DFT results

hydrogen-terminated 4H-SiC(112̄0) surface, neutral O atom on C's site, in-plane supercell area of 1.07 nm²
functional: r2SCAN+rVV10
remark: charges from the smooth valence density
Bader charge of the O atom (in the top atomic layer, without that site's H): -1.71 e